{"compound": "VPt2Se4Te2", "space_group": "#12", "method": "rVV10+SOC", "magnetization M [μB/atom]": 0.2}
{"compound": "InRh2NiC", "space_group": "P4/mmm", "system": "on the lattice of MgRh2NiC", "method": "LDA (VWN)", "magnetization M [μB/atom]": 0.0}
{"compound": "MnGeO3", "space_group": "#51", "method": "PBEsol+SOC", "remark": "not the ground state", "magnetization M [μB/atom]": 1.0}
{"compound": "MoSeTe", "space_group": "#164", "system": "using the ZrSeTe cell parameters", "method": "DFT-HSE06", "magnetization M [μB/atom]": 0.7}
{"compound": "Y2RuFeZn", "space_group": "#44", "method": "DFT-r2SCAN", "magnetization M [μB/atom]": 0.4}
{"compound": "Mn2Ge", "space_group": "#194", "system": "biaxially strained by -1% in the (0001) plane", "method": "rev-vdW-DF2", "magnetization M [μB/atom]": 1.4}
{"compound": "NbFeIr6", "space_group": "#187", "method": "DFT (LDA)", "remark": "not the ground state", "magnetization M [μB/atom]": 0.3}
{"compound": "TiPdTe4", "space_group": "#164", "system": "using the PtPdTe4 cell parameters", "method": "DFT (LDA)", "magnetization M [μB/atom]": 0.0}